{"formula": "Br2 Cl1 Mn1", "sg": "Pnna", "xc": "HSE06", "highest Mn on-site moment magnitude within atom-centered spheres [Bohr magnetons]": 3.97, "highest Br on-site moment magnitude within atom-centered spheres [Bohr magnetons]": 0.10}
{"formula": "F6 Ni1 Pb1 Tl2", "sg": "Pmmn", "xc": "r2SCAN+U shifted to the HSE06 gap", "direct absorption onset at α = 1 μm⁻¹ [eV]": 4.83, "calculated absorption threshold measured from the band-gap energy [eV]": 0.17, "direct absorption onset at α = 10 μm⁻¹ [eV]": 5.40, "direct absorption coefficient at 589 nm [per μm]": 0.00, "ideal solar cell efficiency for a 0.5 μm thick absorber with direct absorption only [%]": 0.0}
{"formula": "Ge1 Mg1 S3", "sg": "C2/m", "xc": "r2SCAN+rVV10", "hole density-of-states effective mass [m₀]": 2.5, "N_V (300 K) [per cm³]": 1e+20, "energy separation between the two highest valence bands [eV]": 0.02}
{"formula": "Cd1 F8 H2 Mn1", "sg": "C2/m", "xc": "r2SCAN+U+rVV10", "average Cd Bader charge [e]": 1.55, "average Mn Bader charge [e]": 2.27, "average H Bader charge [e]": 0.76, "average F Bader charge [e]": -0.67}
{"formula": "BaGdCuTeSe2", "sg": "Cmcm", "xc": "r2SCAN+rVV10", "largest on-site spin moment (sphere-integrated) [Bohr magnetons]": 6.99, "altermagnetic stabilisation energy, min E_other − min E_AM [meV per magnetic atom]": -0.3}
{"formula": "ordered Rb0.5Li0.5BCl4", "sg": "R-3", "xc": "r2SCAN+SOC", "spin splitting of the valence band [meV]": 0.00, "spin-splitting coefficient α_VB [eV Å]": 0.00, "spin-orbit-induced spin splitting in the conduction band [meV]": 0.00, "conduction-band spin-splitting coefficient α [eV Å]": 0.00}
{"formula": "NaAg2SnF8", "sg": "P2/m", "xc": "HSE06", "highest Ag on-site moment magnitude within atom-centered spheres [Bohr magnetons]": 0.31, "highest F on-site moment magnitude within atom-centered spheres [Bohr magnetons]": 0.15}
{"formula": "C1 O1 S1", "sg": "R3m", "xc": "r2SCAN+rVV10", "formation enthalpy [eV/atom]": -0.53}
{"formula": "Al1 Ba1 Ga1 Zn2", "sg": "I4mm", "xc": "r²SCAN", "C11 [GPa]": 105, "C12 [GPa]": 15.0, "C13 [GPa]": 38.4, "C33 [GPa]": 81.8, "C44 [GPa]": 40.8, "C66 [GPa]": 28.2}
{"formula": "Ti2Cr4C3As3", "sg": "C2/c", "xc": "r²SCAN", "ρλ along the worst axis [×10⁻¹⁶ Ω m²]": 60.0}
{"formula": "C6H5F4NO3S", "sg": "P21/c", "xc": "r2SCAN+rVV10", "ΔE_hull [meV per atom]": 379, "energy of cohesion [eV/atom]": 4.56, "D_calc [g/cm³]": 1.94}
{"formula": "Ba3Rh2Zn4", "sg": "C2/m", "xc": "r²SCAN", "real part of the dielectric function at 633 nm": -2.7, "ε_2 at 633 nm": 18}